ZnSb2 (P43212)
functional: r2SCAN + spin-orbit coupling
spin-orbit-induced spin splitting in the valence band: 25 meV
spin splitting ΔCB: 12 meV

K5H4Br (R-3m)
functional: r2SCAN + spin-orbit coupling
spin-orbit-induced spin splitting in the valence band: 0.00 meV
linear spin-splitting coefficient for holes: 0.00 eV Å
spin splitting ΔCB: 0.00 meV
spin-splitting coefficient α for conduction electrons: 0.00 eV Å

Rb2SrMgH6 (Fm-3m)
functional: r2SCAN + spin-orbit coupling
spin-orbit-induced spin splitting in the valence band: 0.00 meV
linear spin-splitting coefficient for holes: 0.00 eV Å
spin splitting ΔCB: 0.00 meV
spin-splitting coefficient α for conduction electrons: 0.00 eV Å

K3TcO4 (Pmn21)
functional: r2SCAN + spin-orbit coupling
spin-orbit-induced spin splitting in the valence band: 0.00 meV
spin splitting ΔCB: 0.00 meV

Sr2Zn2O2TeS (P3m1)
functional: r2SCAN + spin-orbit coupling
spin-orbit-induced spin splitting in the valence band: 0.00 meV
spin splitting ΔCB: 0.00 meV